Simulation summary

formula & symmetry & experiment & method & ΔEf [eV per atom] \\
\hline
4H-SiC & P63mc & formation enthalpy -66.6 kJ/mol (4H) & PBEsol & -0.28 \\